DFT results

DFT (r2SCAN) gives ordered BaGa3Si0.5Ge0.5 in No. 38 a density of states within about 0.4 eV of the Fermi level of 0.218 states/eV per atom.
DFT (r2SCAN) gives a neutral Ni vacancy in Hf2NiAl3 in R-3m (24-atom cell) a density of states within about 0.4 eV of the Fermi level of 0.767 states/eV per atom.
HLE17 predicts that CsCu4S3 in No. 123 has a density of states within about 0.4 eV of the Fermi level of 0.527 states/eV per atom.
hybrid DFT (HSE06) predicts that the neutral Ge self-interstitial (Ge_i) in SnGe13 in No. 44 (28-atom cell) has a density of states within about 0.4 eV of the Fermi level of 0.237 states/eV per atom.
HISS predicts that Ca2PtNi3 in R-3m has a density of states within about 0.4 eV of the Fermi level of 0.331 states/eV per atom.
hybrid DFT (HSE06) gives the neutral Y self-interstitial (Y_i) in Y8CP3S4 in No. 166 (32-atom cell) a density of states within about 0.4 eV of the Fermi level of 0.306 states/eV per atom.
DFT-PBEsol gives Cd substituting for Pd (next to 4 Hf and 8 Pd) in ScHfPd6 in P4/mmm (1 in 24) (remark: doubtful: the average over energy may be far from the value at the Fermi level itself, and can even change the other way) a density of states within about 0.4 eV of the Fermi level of 0.179 states/eV per atom.
DFT-PBEsol predicts that Ta12MoW5 in No. 2 (far pair) has a density of states within about 0.4 eV of the Fermi level of 0.909 states/eV per atom and an interaction energy of the pair (negative for attraction) of -0.003 eV.